Formula; Space group; Method; Remark; RI at 589 nm; k (589 nm)
HgSnSe; No. 129; MGGAC; doubtful; 3.976; 3.281